r2SCAN+rVV10 gives tetragonal PbPd5Se2(001) surface (No. 139) a surface energy per unit area of 0.28 J m⁻².
r2SCAN+rVV10 gives tetragonal Mg5Rh3 (No. 123) an average surface energy γ_avg of the Wulff particle of 1.194 J m⁻², a Wulff area fraction of the main facet family of 50 %, a flatness of the equilibrium crystal habit of 2.26, an elongation of the Wulff shape of 1, an ECS sphericity of 0.82 and a formation energy of a 5 nm nanoparticle of -0.234 eV per atom.
r2SCAN meta-GGA gives the (10-11) surface of Ag24SeS7F8 (R3) a surface energy per unit area of 0.32 J m⁻².
r2SCAN meta-GGA predicts that hexagonal Ge2Mo(10-10) surface (No. 180) has an electron work function of 4.38 eV.
r2SCAN meta-GGA predicts that orthorhombic Ir2W (No. 63) has a net magnetic moment μ of 0.00 μB per atom.
r2SCAN+rVV10 gives δ-CsI3Sn(015) surface a surface energy per unit area of 0.25 J m⁻².
r2SCANh predicts that rhombohedral Mg16MnO48Sn15 (No. 146) has an atomic volume of 11.1 Å³ per atom.
HSE06+D3 gives tetragonal AgAs2In3S2 (No. 115) a calculated bandgap energy of 0.79 eV.
r2SCAN meta-GGA predicts that Mg3PtAl3Ge2 (P-62m) has a bulk elastic modulus of 89 GPa.
r2SCAN+rVV10 gives Ba4Nb2WO12 (R3m) a net magnetic moment μ of 0.00 μB per atom.
r2SCAN+rVV10 predicts that GdHI2 (P63/mmc) has a bulk elastic modulus of 26 GPa.
r2SCAN meta-GGA predicts that a neutral missing Cd atom in ilmenite CdO3Ti has a vacancy-induced change in total magnetic moment of 0.00 Bohr magnetons.
r2SCAN meta-GGA gives hexagonal Nb3S6Ti (No. 182) (remark: the magnetic order is undecided) a net magnetic moment μ of 0.10 μB per atom.
r2SCAN+rVV10 predicts that rhombohedral Ba2CuPt (No. 160) has a net magnetic moment μ of 0.00 μB per atom.
r2SCAN meta-GGA predicts that hexagonal NNi3 (No. 182) has a calculated bandgap energy of 0.00 eV.
r2SCAN meta-GGA predicts that a neutral missing Cu atom in tetragonal AgAl2CuS4 (No. 121) has a vacancy-induced change in total magnetic moment of 0.00 Bohr magnetons.